Within ωB97X-D3(BJ), gaseous NbCl5(PH3) (name: pentachloro(phosphine)niobium) is found to have a maximum Cl-Nb-P angle of 176 deg.
An O atom (bonded to C and Hf; accepting an H bond from O) of intact adsorbed Hf(OMe)4 on hydroxylated m-HfO2(-111) slab with 2.3 singly coordinated and 2.3 bridge-bonded OH groups per nm² of surface (adsorption density 0.76 nm⁻²) was studied in PBEsol ΔSCF on r2SCAN+rVV10 geometries (remark: its lab check passed, but had no case like this; a bond of the surface opens), where its O 1s BE (vs. E_vac of the adsorbate-free surface, one-point calibration to experiment) equals 536.14 eV and its ΔE_B(O 1s) relative to the substrate line equals 0.79 eV.
Within harmonic transition-state theory on r2SCAN+rVV10//rev-vdW-DF2, the reaction AlH(CH3)2* → AlH(CH3)* + CH3* on Al/Ni-terminated NiAl(110) precovered with 12.8 Al per nm² (0.94 nm² cell) (remark: the same calculation in rev-vdW-DF2 missed its lab check on clean surfaces' barriers; an adsorbed state may be short-lived; the surface itself rearranges) is found to have a log10 of the reverse reaction rate per site in s⁻¹ at unit coverages and 300 °C of 9.2.
A Si atom (bonded to H and 3 Cl, and to Si of the surface) of intact adsorbed SiHCl3 on bare (010) surface of NiSi (space group Pnma, b < a and b < c) (adsorption density 0.89 nm⁻²) was studied in PBEsol ΔSCF on r2SCAN+rVV10 geometries (remark: not checked against measurements; the thin slab distorts; the surface is metastable, as it has a lower form; at best metastable, as a reacted form is lower), where its Si 2p3/2 core-electron binding energy shift (ΔCEBE) relative to Si attached to H and 3 Cl in an isolated SiHCl3 molecule, after adding the adsorbate-free slab's work function equals -3.41 eV.
Within rev-vdW-DF2//r2SCAN+rVV10, the reaction HCl(g) → Cl(surface) + 1/2 H2(g) on β-Si3N4(10-10) with 13.6 × 10¹⁴ Cl atoms/cm² adsorbed on the previously clean surface (surface unit cell of 1.32 nm²) (remark: not checked against measurements; a rebuilt layer, which a real surface needn't reach) is found to have a mean ΔE_rxn from zero up to this coverage of -0.04 eV.
Within a collision-limit estimate on ωB97M(2)//PBE0-D3(BJ) with Lindemann falloff, the gas-phase reaction Cu(acac)2 → Cu(acac) + acac (acac: acetylacetonate) (remark: not checked against measurements) is found to have a log k upper limit (base 10, k in s⁻¹) at 300 °C and 100 Pa N2 of -4.3.
Within PBE0-D3(BJ)//ωB97X-D3(BJ), cleavage of the Pt(CO)2–PH3 bond in gas-phase Pt(CO)2(PH3) (remark: not checked against measurements) is found to have a bond cleavage energy at 0 K of 1.00 eV.
An O atom (bonded to 1 In and 2 Zn at 1.92 to 2.05 Å) in low-density amorphous structure of InGaZnO4 at 4.75 grams per cubic centimetre (undefected host, quenched structure no. 6) was studied in LAK on r2SCAN geometries (remark: such values missed their lab check; a learned potential made the glass), where its ¹⁷O C_Q equals 5.00 MHz.
One impact of a neutral 25 eV Ar atom on amorphous SiO2 with 4.1 Si-CH3 per nm² (incident along the normal, aimed at a point 0.1 Å from the highest Si atom, on a line that passes 1.28 Å from H 1.7 Å above the top and 1.40 Å from C 0.8 Å above the top, slab at 0 K, depths below the host's highest atom, negative above it) was studied in r2SCAN molecular dynamics (remark: one trajectory, not a mean; a learned potential made the glass), where its nearest-neighbor distance of the projectile at t = 1.2 fs equals 2.99 Å, its nearest-neighbor distance of the projectile at t = 7.1 fs equals 2.42 Å, its nearest-neighbor distance of the projectile at t = 13 fs equals 1.97 Å, its nearest-neighbor distance of the projectile at t = 19.1 fs equals 1.87 Å, its nearest-neighbor distance of the projectile at t = 25.5 fs equals 2.06 Å and its nearest-neighbor distance of the projectile at t = 34.3 fs equals 1.66 Å.
Diffusion of interstitial hydrogen in divanadium nitride (V2N) (space group P-31m) (at the highest-energy saddle point for 3D diffusion, H coordinated by 4 V and 3 N) was studied in DFT (r2SCAN), where its ħω of H (softer of two modes perpendicular to the path, fixed host) equals 206 meV and its ħω of H (stiffer of two modes perpendicular to the path, fixed host) equals 255 meV.
one Co atom on free-standing graphene with a six-atom hole (one ring) whose 6 rim atoms are replaced by O was studied in r2SCAN+rVV10 (remark: not checked against measurements; assumes that the spin changes freely), where its cross-layer diffusion barrier starting at the landing site equals 1.19 eV.
interstitial Mg in a-SiOₓ with stoichiometry parameter x = 1.5 (charge state 0, ground-state site in each structural model, averaged over models) was studied in HSE06 on r2SCAN geometries (remark: not checked against measurements; the glass is a bond-switching model; the glass settled further in some cells), where its solution energy relative to an isolated Mg atom equals -0.43 eV.